Calculated properties

compound & space group & method & energy of formation [eV per atom] \\
\hline
Ba2CuO2F & R-3m & GGA-PBEsol & -2.40 \\